Formula, Space group, Case, Functional, Remark, Result
Au2GdSi2, I4/mmm, "(100) surface, 6.3 Å slab", PET-OMat-S (machine-learned potential), -, surface formation energy 1.49 J/m²
rock-salt InAs, Fm-3m, -, PBEsol+D3(BJ), -, density of states within about 0.2 eV of the Fermi energy 0.575 states/eV per atom; ⟨v_F⟩ 8.473 10⁵ m/s
Ni3CoW3NbGe4, Pm, -, HSE06, -, enthalpy of formation -0.12 eV per atom
InSbS, C2/m, "free-standing 2D crystal, N = 4 layers", mTASK, -, VBM depth below vacuum 5.17 eV
AlCuSeTe, Cc, "(010) surface, 12.2 Å slab", r2SCAN, -, VBM depth below vacuum 5.34 eV
HfSeHBr, -, "neutral v_Se in a sheet, 36-atom cell, chemical potentials of the pure elements", r2SCAN+SOC, -, formation energy E_f 3.31 eV
Al6Cu5Ni, Cmmm, "(010) surface, 6.2 Å slab", PBEsol, -, density of states within about 0.2 eV of the Fermi energy 0.284 states/eV per atom
ordered Hf0.5Zr0.5Zn2, F-43m, "Al_Zn, on 1 of 16 sublattice sites", PBEsol, -, substitution energy -0.49 eV
Pt2YSrP2, P-3m1, -, PBEsol, -, elastic constant C33 132.7 GPa; elastic constant C44 42.54 GPa; Poisson's ratio from the Hill-averaged bulk and shear moduli 0.311; longitudinal sound velocity v_l (polycrystalline) 4.496 km/s; transverse sound velocity v_t of the polycrystalline aggregate 2.355 km/s; Θ_D (elastic) 289.0 K
CsZnInP2, C2/m, "(110) surface, 11.9 Å film", PBEsol, -, surface formation energy 0.51 J/m²
Pb3Hf2TiO9, P3m1, "neutral Ti-on-Hf antisite (site 1 of 2), 30-atom cell, from the pure elements", MACE-MPA-0 (machine-learned potential), -, formation energy E_f 1.49 eV
TiTcPtAl, F-43m, -, LDA, -, enthalpy of formation -0.85 eV per atom
ZnCd4Mg3O8, Pmm2, -, r2SCAN, -, enthalpy of formation -1.86 eV per atom
RuNiLaGe2, F222, -, r2SCAN+rVV10, -, density of states within about 0.4 eV of the Fermi energy 0.584 states/eV per atom
Al4NPAs2, Pmm2, -, revTPSS, doubtful: it includes the strain energy of another functional's geometry, enthalpy of formation -0.54 eV per atom
strontium yttrium oxide, Cmcm, "Ca_Sr, on 1 of 4 sublattice sites", MACE-MPA-0 (machine-learned potential), -, substitution energy -0.08 eV